Calculated properties

According to OFR2, monoclinic La3Ni2Au2 (space group C2/m) (remark: doubtful: it includes the strain energy of another functional's geometry) has a formation energy from the elements of -0.64 eV/atom.